DFT results

crystal & symmetry & method & formation energy from the elements [eV atom⁻¹] & measured \\
\hline
Cd$_{2}$Cl$_{3}$FH$_{6}$O$_{6}$Y$_{2}$ & P2$_{1}$/m & HSE06+D3 & -1.91 & - \\
GeMo$_{2}$O$_{6}$ & P4$_{2}$/mnm & DFT-r2SCAN & -1.98 & - \\
half-Heusler PdSnZr & - & DFT-r2SCAN & -0.86 & - \\
Ag$_{3}$O$_{4}$Th & Pm$\bar{3}$n & DFT-r2SCAN & -1.28 & - \\
CaCdIn$_{6}$Na$_{6}$O$_{18}$Sr$_{4}$ & C2 & DFT-r2SCAN & -2.15 & - \\
O$_{32}$SiSn$_{2}$TcZr$_{12}$ & Fmm2 & DFT-r2SCAN & -3.27 & - \\
BaO$_{5}$Sr$_{4}$ & R$\bar{3}$m & r²SCAN+rVV10 & -2.99 & - \\
AlHgNb$_{6}$ & P4/nmm & DFT-r2SCAN & -0.08 & - \\
Bi$_{2}$Hg$_{3}$Sb$_{2}$ & R$\bar{3}$m & r²SCAN+D4 & 0.03 & - \\
C$_{5}$VW$_{4}$ & P6$_{3}$/mmc & DFT-r2SCAN & -0.22 & - \\
K4Zn5W6O25 & R3 & DFT-r2SCAN & -2.11 & - \\
NiPt$_{3}$W$_{2}$ & Pmm2 & DFT-r2SCAN & -0.27 & - \\
Na2Sn(OH)6 & R-3 & r²SCAN+rVV10 & -1.46 & - \\
Al$_{6}$As$_{4}$Se$_{4}$Zn & Pm & r²SCAN+rVV10 & -0.76 & - \\
KSiTe$_{2}$ & P4$_{2}$/n & r²SCAN+rVV10 & -0.57 & - \\
B$_{4}$C$_{2}$N$_{3}$Na & C2/c & DFT-r2SCAN & -0.89 & - \\
As$_{2}$In$_{6}$SSe$_{5}$ & Pmm2 & r²SCAN+rVV10 & -0.57 & - \\
AgSe$_{4}$Ta$_{28}$Te$_{4}$ & Cmmm & r²SCAN+rVV10 & -0.22 & - \\
Y2AgAuO4 & P-6m2 & DFT-r2SCAN & -2.46 & - \\
KPSn & R3m & HSE06+D3 & -0.43 & - \\
Ag$_{8}$BeF$_{48}$V$_{7}$ & C2/m & DFT-r2SCAN & -2.46 & - \\
Ga$_{3}$Pt$_{8}$Y$_{3}$ & Pm$\bar{3}$m & DFT-r2SCAN & -0.81 & - \\
titanium dioxide & C2/m & r²SCANh & -3.33 & TiO2 (tetragonal (γ)): formation enthalpy -944 kJ/mol (298 K) \\
KLa$_{2}$PTe$_{2}$ & P$\bar{3}$m1 & r²SCAN+rVV10 & -1.73 & - \\